DFT results

formula, space group, case, functional, density of states within about 0.4 eV of the Fermi level [states/eV per atom]
Li3 Nb4 O12 Sr1, "Im-3, #204", "S on the O site (SO), 1/24 substitution", r2SCAN-L, 0.172